Calculated properties

[M08-SO] Ga3P2As (P63mc), neutral P vacancy (site 1 of 2), 36-atom cell (remark: doubtful): computed widest band gap in the vicinity of the Fermi level = 0.356 eV, M_tot per cell = 1 μ_B
[PBEsol+SOC] tetragonal Fe1 Pt4 (I4/m): net magnetization = 0.8 μB/atom
[r2SCAN meta-GGA] orthorhombic Pd5 Sn2 (Ibam), (010) surface plane, 12.5 Å film: electron work function = 4.3 eV
[HSE06 hybrid DFT] tetragonal Al4 Ga1 Pt1 (I41/amd), (110) surface plane, 8.4 Å film (remark: doubtful: it includes the strain energy of another functional's geometry): γ_surf = 1.3 J/m^2
[MACE-MPA-0 (machine-learned potential)] Cu3Sc2InO6 (C2/m): volume per atom = 14 Å³ per atom
[SevenNet-l3i5 (machine-learned potential)] cubic H1 La1 O1 (F-43m), (110) surface plane, 9.9 Å film: γ_surf = 0.7 J/m^2
[HISS] beta-platinum(IV) oxide (Pnnm), (100) surface plane, 8.9 Å film (remark: doubtful: it includes the strain energy of another functional's geometry): γ_surf = 2.5 J/m^2
[r2SCAN meta-GGA] tetragonal ordered AlP0.25As0.75 (I-42m), point defect Al_As (q = 0) (site 2 of 2), 64-atom cell, from the pure elements: energy of formation = 4.3 eV
[DFT (PBEsol)] MnFe5Co2 (Cmm2), (010) surface, 5.9 Å film (remark: doubtful): average nearest-neighbor distance ⟨d_NN⟩ = 2.384 angstrom, slab thickness between the outermost nuclei = 4.016 angstrom, separation of the closest pair of atoms = 2.338 angstrom
[PET-OMat-S (machine-learned potential)] hexagonal Mg1 N1 Sc2 (P63/mmc) (remark: without LO-TO splitting): maximum zone-center phonon frequency (no LO-TO splitting) = 464 cm⁻¹
[DFT-LDA] rhombohedral Cr3 Ga1 N1 (R-3m), point defect Si_Ga, 1 in 7: mean density of states in a window of roughly ±0.4 eV centred on E_F = 1.085 states/eV per atom
[HISS] Zr2GaSb3 (P-4m2), Pb substituting for Ga, 1 in 4: mean density of states in a window of roughly ±0.4 eV centred on E_F = 0.272 states/eV per atom